{"formula": "monoclinic AuI3", "sg": "No. 14", "xc": "rev-vdW-DF2", "mean distance between the I site and its first-shell neighbors [angstrom]": 2.681}
{"formula": "monoclinic C5H4I2OS2", "sg": "No. 15", "xc": "r2SCAN+D3(BJ)", "mean distance between the I site and its first-shell neighbors [angstrom]": 2.199}
{"formula": "monoclinic C20H12I2N4O4", "sg": "No. 9", "xc": "rVV10", "mean distance between the I site and its first-shell neighbors [angstrom]": 2.105}
{"formula": "monoclinic CI2OS", "sg": "No. 14", "xc": "rVV10", "mean distance between the I site and its first-shell neighbors [angstrom]": 2.431}
{"formula": "HI3", "sg": "P21/m", "xc": "rev-vdW-DF2", "mean distance between the I site and its first-shell neighbors [angstrom]": 2.382}
{"formula": "C7H4I2O", "sg": "P21", "xc": "HSE06+D3", "mean distance between the I site and its first-shell neighbors [angstrom]": 2.080}
{"formula": "monoclinic C3H9ISn", "sg": "No. 11", "xc": "r2SCAN+D3(BJ)", "mean distance between the I site and its first-shell neighbors [angstrom]": 2.787}